{"compound": "initially bare α-MoO3(010), after replacing 1.5 O per nm² by S", "system": "in-plane supercell area: 1.29 nm2", "method": "r²SCAN+rVV10", "remark": "from a provisional projection; the slab may be too thin", "bond-averaged S-Mo ICOHP for added S atoms with Mo coordination number 1 [eV]": -7.92, "mean BO(S–Mo) by ICOBI, added S bonded to 1 Mo": 2.02}